First-principles data

When TlTcO4Cl2 (space group Fmm2) is calculated with r2SCAN+rVV10, the E_form is -1.15 eV/atom. We ran band alignment in G0W0 (on r2SCAN's bands) on a (11-20) slab of trigonal ScAlCO (space group P3m1, no. 156) and found that its quasiparticle ionisation energy (IE) from G_0W_0 is 4.95 eV and its electron affinity χ of the lowest-energy surface from G_0W_0 is 2.51 eV.